First-principles data

Calculations on one added water molecule (whole or as two hydroxyls) in amorphous InGaZnO4 of low density (5.53 g/cm³) (at a site beside a void where it rests at charge 0 as two hydroxyls, with O bonded to In at 2.11 Å, In at 2.16 Å, and O bonded to Ga at 1.89 Å, Zn at 2.02 Å) with HSE06 (relaxed in HSE06) (remark: a learned potential made the glass; not checked against measurements, and a related check on crystals missed; one site in one model) yield an energy of the dissociated state (two OH groups) relative to the molecular state of -0.82 eV.
With transition-state theory on r²SCAN+rVV10, we obtain for isopropoxodimethylaluminium adsorbed on a full inhibitor layer of butanethiol (bound by BuSH → C4H9S* + ½ H2; 6.1 per nm²), less one molecule per cell, on clean Cu(111) surface (1.48 nm² slab cell, gas phase at 10 Pa) (remark: not checked against measurements; the inhibitors move aside, over an unknown barrier; with estimated vibrations) a log10 of the equilibrium fractional coverage of the molecular (non-dissociated) precursor state at 250 °C, ignoring its reactions of -5.8.